vdW-DF3-opt1 gives SnS (Imm2) (-1% uniaxial strain along [001]) an energy relative to the unstrained cell of 0.499 meV/atom and a uniaxial stress, positive in tension of -0.636 GPa.